* Cu3AlGa2O6 (space group C2/m): r2SCANh (remark: doubtful: it includes the strain energy of another functional's geometry) formation energy referenced to the R-3m phases of CuGaO<sub>2</sub> and CuAlO<sub>2</sub> 5.191 meV per atom